DFT results

rhombohedral PbCs₄CTe [R3m, No. 160]; WC; CBM effective mass: 1.62 mₑ
monoclinic Al₂GaAsSb₂ [Cm, No. 8]; MACE-MPA-0 (machine-learned potential); compression modulus: 54 GPa
orthorhombic CuBiSrO₃ [Cmcm, No. 63]; DFT-PBE; density: 7.282 g/cm³; ⟨dNN⟩: 2.224 Å; a: 3.483 Å; lattice parameter b: 11.66 Å; lattice constant c: 9.168 Å; mean first-shell distance ⟨R⟩ for the O site: 2.117 Å
tetragonal TeSe₂ [P4₃2₁2, No. 96], -1% biaxial strain in the (110) plane; DFT-PBEsol; CBM effective mass: 0.22 mₑ
trigonal PbTaCSn [P3m1, No. 156]; DFT (LDA); average DOS within approximately ±0.4 eV of the Fermi level: 0.576 states/eV per atom
tetragonal CaNa₂OF₂ [P4/mmm, No. 123], +0.5% uniaxial strain along [001]; HSE06@PBE; calculated direct gap Eg,dir: 3.780 eV
orthorhombic Ta₂NbHfSi₂ [Amm2, No. 38], at 6 GPa; RPBE; average DOS within approximately ±0.2 eV of the Fermi level: 0.677 states/eV per atom
TiSnO4 [Cmmm]; MACE-MPA-0 (machine-learned potential); isotropic shear modulus μ (Hill approximation): 93.83 GPa; Young's modulus (Voigt–Reuss–Hill average): 241.2 GPa
orthorhombic ferrous selenate (FeSeO₄) [Cmcm, No. 63]; MACE-MPA-0 (machine-learned potential) (remark: not the ground state; doubtful: it relaxed to a cell whose proportions differ from the given one's by over 8%); lowest zone-centre optic mode frequency (negative when imaginary): -77.74 1/cm
orthorhombic WSiC₂ [Pmn2₁, No. 31]; DFT (LDA); average DOS within approximately ±0.2 eV of the Fermi level: 0.449 states/eV per atom
Ga₅AlSe₆, 2D sheet, +0.75% biaxial strain in its plane; DFT-PBE (remark: doubtful); electron affinity χ: 3.96 eV
tetragonal GaMg₆LiO₈ [P4/mmm, No. 123], +2% uniaxial strain along [110]; HSE06@PBE; calculated direct gap Eg,dir: 4.406 eV
hexagonal ReTiSe₄ [P-6m2, No. 187]; PBE+D3(BJ); a: 3.395 Å; lattice constant c: 12.17 Å; density: 7.521 g/cm³; ⟨dNN⟩: 2.534 Å
zincblende Si₀.₅Ge₀.₅; DFT-PBEsol; ΔEf: 0.02 eV/atom
tetragonal ordered Hf₀.₂₅Zr₀.₇₅O₂ [P-4m2, No. 115], +1.5% biaxial strain in the (001) plane; DFT-PBE; elastic strain energy: 7.976 meV per atom; mean biaxial stress (tension positive): 7.658 GPa
orthorhombic RuTiO₄ [Pmn2₁, No. 31], -2.25% uniaxial strain along [001]; DFT-PBEsol; highest spin magnetic moment among all atomic sites: 0.034 μ_B; elastic strain energy: 1.847 meV per atom; uniaxial stress (+ tensile, − compressive): -2.370 GPa
orthorhombic NiCoGe₂ [Pmn2₁, No. 31]; WC; calculated band gap: 0.00 eV
tetragonal perovskite lead titanium oxide, -2.25% uniaxial strain along [001], other dimensions held; GLLB-SC; calculated direct gap Eg,dir: 4.211 eV
hexagonal Nb₃TiC₂N₂ [P-6m2, No. 187]; MACE-MPA-0 (machine-learned potential); elastic tensor component C44: 127.1 GPa
GeC5Si2 [Cm], +2% uniaxial strain along [100]; DFT-PBE; calculated direct gap Eg,dir: 1.622 eV
tetragonal NbTaNa₂O₆ [P4/mmm, No. 123]; DFT-PBEsol; isotropic shear modulus μ (Hill approximation): 112.5 GPa; Young's modulus (Voigt–Reuss–Hill average): 284.4 GPa; elastic tensor component C11: 455.8 GPa; elastic tensor component C12: 73.50 GPa; elastic tensor component C13: 73.47 GPa
trigonal Ni₅Fe [P-3m1, No. 164], at 4 GPa; WC; calculated band gap: 0.00 eV
wurtzite mercury(II) sulfide, on the lattice of CdS; DFT-r2SCAN; calculated band gap: 0.00 eV [experimental value: unstrained HgS (phase not stated): band gap = 2.0 eV (pigment vermilion)]
Na5Cl3Br2 [Immm]; DFT-PBEsol; CBM effective mass: 0.35 mₑ